Computed values

Formula  System  Functional  Remark  Result
In_6 on clean monoclinic HfO₂(1̄11)  most favorable stacked or standing-up configuration  r²SCAN+rVV10  -  shortest In-In distance within the cluster 2.92 Å; shortest distance to a surface O atom 2.19 Å; net Bader charge on the cluster 0.65 e; net Hirshfeld spin moment on the cluster 0.0 μB; adhesion energy against the free cluster frozen in this shape (positive if bound) 4.49 eV
a 6-atom In cluster on α-cristobalite SiO2(101) with 4.9 F per nm²  lowest flat-lying form  r²SCAN+rVV10  the flat form isn't level  shortest In-In distance within the cluster 2.83 Å; shortest distance to a surface F atom 3.16 Å; net Bader charge on the cluster 0.21 e; net Hirshfeld spin moment on the cluster 0.0 μB; adhesion energy against the free cluster frozen in this shape (positive if bound) 0.63 eV
In cluster with 3 atoms on W(110)  lowest-energy flat-lying configuration  r²SCAN+rVV10  -  shortest In-In distance within the cluster 3.02 Å; shortest distance to a surface W atom 2.79 Å; net Bader charge on the cluster 0.13 e; net Hirshfeld spin moment on the cluster 0.0 μB; adhesion energy against the free cluster frozen in this shape (positive if bound) 7.41 eV
In_6/h-BN monolayer  most favorable stacked or standing-up configuration  r²SCAN+rVV10  -  shortest In-In distance within the cluster 2.87 Å; shortest distance to a surface N atom 3.56 Å; net Bader charge on the cluster 0.10 e; net Hirshfeld spin moment on the cluster 2.0 μB; adhesion energy against the free cluster frozen in this shape (positive if bound) 0.67 eV
In_4/θ-TaN(0001)-Ta (clean surface, Ta-terminated)  most favorable stacked or standing-up configuration  PBEsol  -  shortest In-In distance within the cluster 3.00 Å; shortest distance to a surface Ta atom 2.95 Å; net Bader charge on the cluster -0.18 e; net Hirshfeld spin moment on the cluster 0.0 μB; adhesion energy against the free cluster frozen in this shape (positive if bound) 8.28 eV
α-Al₂O₃(0001)-supported In_6 cluster (bare support)  lowest-energy flat-lying configuration  r²SCAN+rVV10  the flat form isn't level  shortest In-In distance within the cluster 2.83 Å; shortest distance to a surface O atom 2.29 Å; net Bader charge on the cluster 1.13 e; net Hirshfeld spin moment on the cluster 0.0 μB; adhesion energy against the free cluster frozen in this shape (positive if bound) 6.44 eV
MgO(100)-supported In_5 cluster (bare support)  most favorable stacked or standing-up configuration  r²SCAN+rVV10  -  shortest In-In distance within the cluster 2.96 Å; shortest distance to a surface O atom 2.44 Å; net Bader charge on the cluster -0.19 e; net Hirshfeld spin moment on the cluster 0.7 μB; adhesion energy against the free cluster frozen in this shape (positive if bound) 2.63 eV
In_2 on clean tetragonal W₂N(001) (β-Mo₂N structure)  lowest-energy flat-lying configuration  PBEsol  the surface is metastable, as it has a lower form  shortest In-In distance within the cluster 3.15 Å; shortest distance to a surface N atom 2.33 Å; net Bader charge on the cluster 0.10 e; net Hirshfeld spin moment on the cluster 0.0 μB; adhesion energy against the free cluster frozen in this shape (positive if bound) 5.19 eV
In_6 cluster on Si(111):H with each top-layer Si atom bonded to one H  most favorable stacked or standing-up configuration  r²SCAN+rVV10  -  shortest In-In distance within the cluster 2.85 Å; shortest distance to a surface H atom 2.63 Å; net Bader charge on the cluster 0.30 e; net Hirshfeld spin moment on the cluster 0.0 μB; adhesion energy against the free cluster frozen in this shape (positive if bound) 0.81 eV
a 6-atom In cluster on bare TiN(100)  lowest flat-lying form  r²SCAN+rVV10  -  shortest In-In distance within the cluster 3.05 Å; shortest distance to a surface N atom 2.36 Å; net Bader charge on the cluster 0.27 e; net Hirshfeld spin moment on the cluster 0.0 μB; adhesion energy against the free cluster frozen in this shape (positive if bound) 7.21 eV
a 6-atom In cluster on graphene  lowest flat-lying form  r²SCAN+rVV10  -  shortest In-In distance within the cluster 2.82 Å; shortest distance to a surface C atom 3.55 Å; net Bader charge on the cluster 0.19 e; net Hirshfeld spin moment on the cluster 0.0 μB; adhesion energy against the free cluster frozen in this shape (positive if bound) 0.98 eV
a 3-atom In cluster on monolayer MoS2  lowest flat-lying form  r²SCAN+rVV10  -  shortest In-In distance within the cluster 3.08 Å; shortest distance to a surface S atom 2.69 Å; net Bader charge on the cluster 0.94 e; net Hirshfeld spin moment on the cluster 0.7 μB; adhesion energy against the free cluster frozen in this shape (positive if bound) 1.94 eV
In cluster with 6 atoms on Ta(110)  most favorable stacked or standing-up configuration  r²SCAN+rVV10  -  shortest In-In distance within the cluster 2.91 Å; shortest distance to a surface Ta atom 2.80 Å; net Bader charge on the cluster -0.90 e; net Hirshfeld spin moment on the cluster 0.0 μB; adhesion energy against the free cluster frozen in this shape (positive if bound) 11.62 eV